{"formula": "monoclinic zirconia", "sg": "P2_1/c", "case": "Sr_Zr–Nb_Zr pair, charge -2, spin 1/2, about C1 symmetry, nucleus: Nb with 7 O at 1.94 to 2.29 Å, part of the defect and with the most spin", "xc": "DFT-HSE06", "remark": "transition-metal guests' couplings missed their lab check; the orbital term is left out, and may be large", "dipolar ⁹³Nb hyperfine coupling T (A∥ = A_iso + 2T) [MHz]": -99.8}
{"formula": "β-silicon carbide", "case": "Be_Si, 3C polytype, charge -1, spin 1/2, about C3v symmetry, nucleus: Si with 4 C at 1.88 to 1.89 Å, 3.47 Å from the atom with the most spin, mean of 3 alike", "xc": "DFT-HSE06", "N↑ − N↓ in the atom's Voronoi cell [electrons]": -0.001, "PAW-sphere p spin population of the atom [electrons]": -0.001}
{"formula": "methyl-terminated OSG (SiCOH) with Me/Si = 1.0 (Si22C22O33H66 cell)", "case": "reaction Si-CH3 + HBr → Si-Br + CH4 of one molecule with one Si-CH3 bond, one bond picked for low TS energy, initial length 1.85 Å, attacked Si coordination: 2 O + 2 C, leaving C coordination: 3 H + 1 Si (111°, 111°, 113° to the bond), values at the TS", "xc": "r2SCAN+rVV10", "remark": "the glass is a bond-switching model", "imag. freq. (rest of host fixed) [cm⁻¹]": 127, "r(Si_attacked–C_leaving) [Å]": 2.31, "internuclear distance r between the attacked silicon and the bromine of the attacking molecule [Å]": 3.01, "d(Br_molecule–H_transferred) [Å]": 2.14, "distance between the leaving-group carbon and the transferring hydrogen [Å]": 1.17}
{"formula": "Si4O5N2 in non-crystalline form", "case": "reaction Si-O + HBr → Si-Br + H-O of one molecule with one Si-O bond, attack at the Si of one SiO3N1 unit, 1.61 Å bond taken as typical, leaving O shared by 2 Si with a bridging angle of 149°", "xc": "PBE0-D3(BJ) on r2SCAN+rVV10 geometries", "remark": "the same calculation in r2SCAN+rVV10 missed its lab check on reaction energies; a learned potential made the glass; the attacked bond doesn't fully break", "energy of the product minus that of the free molecule plus the empty glass [eV]": 1.83}
{"formula": "H-covered Ge(001)-2×1", "case": "neutral Te atom on Ge's site, 1.28 nm² cell", "xc": "rev-vdW-DF2//r2SCAN+rVV10", "remark": "r2SCAN+rVV10 missed its lab check; includes a rearrangement of the surface; other bonds change too", "segregation energy from layer 9 to the surface layer, negative if favorable [eV]": -0.73}
{"formula": "gas-phase formation of SiH2Cl2 and SiH3Cl from SiHCl3 and SiH4 via ligand exchange", "xc": "ωB97X-D3(BJ)", "d(Si-Cl) for the reacting bond of reactant 1 [Å]": 2.03, "Mayer bond order of the first reactant's reacting silicon–chlorine bond": 1.22, "first reactant's Hirshfeld charge on silicon [e]": 0.35, "length of the reacting Si–H bond in the second reactant [Å]": 1.48, "Si–H Mayer bond order in the second reactant (reacting bond)": 0.96, "Si Hirshfeld charge (reactant 2) [e]": 0.29}
{"formula": "the aqueous cleavage of the Ge-Si bond of GeH(OH)2-SiH3 (a cluster model of SiGe) by acid hydrolysis with H3O⁺", "case": "3 further explicit waters, etchant at 1 mol/L, dissociative path", "xc": "r2SCAN-D4/SMD//B3LYP-D4", "remark": "this method missed its lab check; probably too high, as the hydronium must stay beside the bond", "G(reactant complex) − G(separated reactants) at 25 °C [kJ/mol]": 20.7, "Gibbs energy of the first transition state relative to the separated reactants, Ge-Si breaks and H transfer, 25 °C [kJ/mol]": 186.8, "G_rel of the intermediate (bond cleaved without replacement, T = 25 °C, isolated reactants as zero) [kJ/mol]": 135.3, "ΔG of the product complex vs. separated reactants (25 °C) [kJ/mol]": 0.6}
{"formula": "Mo (molybdenum)", "sg": "Im-3m", "case": "W_Mo-C_i pair, separated by 3.54 Å, 2 host atoms adjacent to both, 6 Mo around C, 108-site supercell", "xc": "DFT-r2SCAN", "V_rel(pair) − ΣV_rel(isolated defects) [Å³]": 0.0, "greatest distance moved by a host atom [Å]": 0.37, "W Bader charge [e]": -0.16, "d_min(W-Mo) [Å]": 2.72, "displacement of W from the ideal lattice site [Å]": 0.02, "C Bader charge [e]": -1.49}
{"formula": "gas-phase conversion of MoOCl3 to MoO(SiHCl2)Cl2 via silylation by SiH2Cl2 with release of HCl", "xc": "ωB97X-D3(BJ)", "ΔS‡(298 K, 1 bar) relative to separated reactants on the doublet surface [J/(mol K)]": -178.8, "zero-point vibrational energy contribution to the enthalpy of activation from separated reactants along the doublet path [kJ/mol]": -4.7}
{"formula": "hydroxylated monoclinic HfO2(-111) slab carrying 2.3 bridging and 2.3 terminal OH groups per square nanometer", "case": "band of the bend of OH bonded to Hf and Zr (mixed with the Zr-O stretch of OH bonded to Hf and Zr; symmetric Hf-O stretch of OH bonded to two Hf; the lower in wavenumber of 2 such; one mode per cell) at the reacting site after the step O-H* + ZrCl4 → O-ZrCl3* + HCl, simulation cell of 1.3 nm²", "xc": "r2SCAN+rVV10", "remark": "not checked against measurements; the product may have lower forms; less sure, as it couples to atoms that were held", "infrared intensity I⊥ (per cell, field perpendicular to the surface plane) [km/mol]": 19}
{"formula": "dangling bond on a Ga atom back-bonded to two Sb and one O, near the interface between Al2O3 and GaSb(001) terminated by Ga", "case": "0.2 Å into the GaSb from interface 1, the upper cation-terminated (001) face of GaSb against Al2O3, total charge 0, reaction: Ga• + H2O → Ga-OH + H", "xc": "r2SCAN+rVV10", "remark": "one path at one site in one model; the released atom ends up bonded, not free; the reactants have a lower arrangement; not checked against measurements", "IS energy referenced to the separated reactants, neutral dangling bond and gas-phase H2O [eV]": -0.14}
{"formula": "bond scission of adsorbed CH2CC that gives CH2* and C2* on the Al-terminated (10-11) surface of Ni2Al3", "xc": "RPBE//rev-vdW-DF2", "activation energy from the adsorbed reactant [eV]": 1.27}
{"formula": "interstitial Cl in amorphous In-Ga-Zn-O with an In:Ga:Zn atomic ratio of 1:3:6", "xc": "DD-PBE0", "remark": "a learned potential made the glass; not checked against measurements; a lower hop is often missed; one hop doesn't show how mobile it is", "standard deviation over sites of the lowest single-hop barrier for Cl migration, charge -1 [eV]": 0.28}
{"formula": "h-boron nitride", "case": "V_B–C_B pair, at the measured lattice, charge -1, spin 1/2, about Cs symmetry, nucleus: B with 3 N at 1.39 to 1.50 Å, 1.39 Å from the atom with the most spin", "xc": "DFT-HSE06", "CQ(¹¹B) [MHz]": 3.25, "η": 0.49, "N↑ − N↓ in the atom's Voronoi cell [electrons]": 0.009, "s contribution to the site's PAW-sphere spin magnetisation [electrons]": 0.001, "PAW-sphere p spin population of the atom [electrons]": 0.002}
{"formula": "amorphous oxide of In and Zn in the atomic ratio 5:1", "case": "In atom (bonded to 5 O; 3.60 Å from the defect) at an O vacancy (charge +2; the missing O was bonded to 4 In; nearest metals In at 1.8 Å, In at 2.4 Å, In at 2.9 Å, In at 3.0 Å and Zn at 3.2 Å)", "xc": "DFT-r2SCAN", "remark": "such values missed their lab check, which had only other elements; a learned potential made the glass", "indium-115 quadrupolar coupling C_Q [MHz]": -114, "quadrupole asymmetry parameter η": 0.63}
{"formula": "amorphous oxide of In and Ga in the atomic ratio 1:5", "case": "O atom (bonded to 3 Ga; 3.65 Å from the defect) at interstitial H (charge +1; as a hydroxyl; nearest metals Ga at 2.4 Å, Ga at 2.5 Å, In at 2.5 Å, Ga at 2.7 Å and Ga at 3.3 Å)", "xc": "DFT-r2SCAN", "remark": "not checked against measurements; a learned potential made the glass; without the cell's charged background, about 0.2 eV higher per unit of positive charge; with the core hole its sign may differ", "O 1s binding energy shift in the initial-state approximation, relative to the O mean in the pristine film [eV]": 0.33, "O 1s BE shift (initial state only, same atom, defective minus pristine) [eV]": 0.00}
{"formula": "SiH2I2 adsorbed on Si-terminated TaSi2(10-12) precovered with 7.9 Br per nm²", "case": "1.53 nm² cell", "xc": "r2SCAN+rVV10//rev-vdW-DF2", "remark": "the same calculation in rev-vdW-DF2 missed its lab check on clean surfaces; the surface itself rearranges; an adsorbed state may be short-lived; it may split as it lands; the layer has a lower arrangement that the search missed; may include a further rebuilding of the surface; it binds differently on the clean surface", "weakening of adsorption relative to the clean surface (positive if weaker) [eV]": 0.69}
{"formula": "rhombohedral lanthanum aluminate", "case": "N_O–Mg_Al pair, charge state +2", "xc": "DFT-r2SCAN", "Bader charge of one O atom 2.3 Å from the defect center [e]": -1.52, "Bader charge of one O atom 2.4 Å from the defect center (lower value of the 2 types at that distance) [e]": -1.52, "q_Bader(O) for one atom 2.4 Å from the defect center (higher of 2 distinct values at this distance) [e]": -0.99, "Bader charge of one O atom 2.5 Å from the defect center [e]": -1.52, "Bader charge of one Al atom 2.6 Å from the defect center [e]": 2.47, "Bader charge of one O atom 2.6 Å from the defect center [e]": -1.52}
{"formula": "Si (silicon)", "case": "Na_i–Zn_Si pair, spin magnetic moments of 1 and 0 μB in charge states 0 and -1, respectively", "xc": "HISS", "mass-weighted atomic displacement between the relaxed 0 and -1 charge states [amu^½ Å]": 2.38, "maximum atomic displacement between charge states 0 and -1 [Å]": 0.25}
{"formula": "CuAu-I GaAlAs2", "case": "Nb_Ga, ordered phase of the alloy", "xc": "DD-RSH-CAM", "zero-phonon line (ZPL) for electron capture at q = +1 [eV]": 1.51, "relaxation energy E_rel (electron capture, initial charge +1) [eV]": 0.14, "average vibrational quantum for electron capture by a centre of charge +1 [meV]": 34, "lower bound on the Huang–Rhys factor S for electron capture in charge state +1": 4.1, "classical barrier height Eb for radiationless electron capture at defect charge +1 [eV]": 3.36, "Eem (radiative e⁻ capture, initial charge +1) [eV]": 1.37}
{"formula": "amorphous InGaZnO4 with a surface OH density of 6.9 nm⁻²", "case": "band of the bend of OH bonded to Ga (the lower in wavenumber of 2 such; one mode per cell) at the reacting site before the step O-H* + HfCl4 → O-HfCl3* + HCl, simulation cell of 1.2 nm²", "xc": "r2SCAN+rVV10", "remark": "such values missed their lab check in r2SCAN+rVV10; one small patch, and a learned potential made the glass", "harmonic vibrational wavenumber ν̃ [cm⁻¹]": 826}
{"formula": "α-cristobalite SiO2(101) slab bearing 4.9 single silanols (≡Si-OH) per square nanometer of surface", "case": "band of the bend of OH bonded to B (mixed with the B-O stretch of OH bonded to B; the 2nd highest in wavenumber of 3 such; one mode per cell) at the reacting site before the step B-O-H* + Hf(NMe2)4 → B-O-Hf(NMe2)3* + HNMe2 (earlier: BCl3 binds at O-H and loses Cl as HCl, then H2O replaces the grafted group's Cl with OH, releasing HCl (twice)), simulation cell of 1.6 nm²", "xc": "DFT-PBEsol", "remark": "not checked against measurements; rough, from few k-points", "sum of the two in-plane components of the infrared intensity per cell [km/mol]": 21}
{"formula": "surface decomposition Al(CH3)* → Al* + CH3* on NiAl(100) terminated by aluminum", "xc": "RPBE//rev-vdW-DF2", "remark": "this method puts whole depositions too far uphill", "ΔE_rxn (species adsorbed separately) [eV]": 0.01}
{"formula": "β-Ga2O3", "sg": "C2/m", "case": "Al on Ga's site next to interstitial O, charge 0, at a 6-fold site of Ga and a 3-fold site of O, C1 symmetry, local vibrational mode: the only one, mainly a stretch of O-O", "xc": "DFT-r2SCAN", "remark": "its lab check passed, but had no case like this", "change in harmonic vibrational frequency upon ¹⁸O labeling of the ¹⁶O atom of the defect [cm⁻¹]": -27.1, "harmonic ¹⁶O → ¹⁸O isotope shift for an O atom 1.45 Å from the defect O atom [cm⁻¹]": -28.4}